Calculated properties

According to PBE, PbGa$_{2}$O$_{4}$ (space group Ama2) has a net moment of 0.00 μB/atom. According to PBE, Heusler Co2FeSn (space group Fm-3m) has a volume of 13.5 Å³/atom. At the PBE level, BaSiOS2 (space group I-42m) shows a net moment of 0.00 μB/atom. According to PBE, LaNiAs (space group P6$_{3}$/mmc) has a density of 7.27 g/cm³, an energy above competing phases of -28 meV/atom, a cohesive energy of 5.06 eV/atom and a states at Fermi level of 0.33 per eV per atom. At the r2SCAN level, TiNb$_{4}$ (space group I4/m) shows a net moment of 0.00 μB/atom. According to PBE, La$_{4}$As$_{3}$ (space group R$\bar{3}$m) has a volume of 32.4 Å³/atom. According to r2SCAN, SrScCl$_{5}$ (space group P2$_{1}$2$_{1}$2$_{1}$) has a volume of 26.8 Å³/atom. At the PBE level, Gd$_{2}$NCl$_{3}$ (space group Ibam) shows a density of 5.32 g/cm³, an energy above competing phases of 21 meV/atom and a cohesive energy of 4.96 eV/atom. According to HSE06, LiPO$_{3}$ (lithium metaphosphate) (space group I$\bar{4}$2d) has a theoretical band gap of 7.86 eV. At the PBE level, Rh2Si (space group Pnma) shows a volume of 13.4 Å³/atom. According to PBE, V$_{2}$B$_{2}$N (space group R$\bar{3}$m) has a density of 5.53 g/cm³, an energy above competing phases of 207 meV/atom, a cohesive energy of 6.50 eV/atom and a states at Fermi level of 0.63 per eV per atom. According to r2SCAN, LiGaVO$_{4}$ (space group C2) has a largest atomic moment of 0.75 μB, a magnetisation of 0.00 T and a lead of parallel spins over the best other order of -3.9 meV per magnetic atom. At the r2SCAN+U level, MgMn$_{2}$FeO$_{4}$ (space group Pc) shows a largest atomic moment of 4.21 μB, a magnetisation of 0.00 T and a lead of parallel spins over the best other order of -52 meV per magnetic atom. According to r2SCAN+rVV10, Tl$_{3}$SbSe$_{3}$ (space group R3m) has a volume of 30.1 Å³/atom. At the r2SCAN+rVV10 level, AuScP$_{2}$Se$_{6}$ (space group P$\bar{3}$1c) shows an energy of formation of -0.53 eV/atom. At the r2SCAN level, Lu$_{3}$RhPt$_{2}$Sn$_{3}$ (space group P$\bar{6}$2m) shows a volume of 20.4 Å³/atom.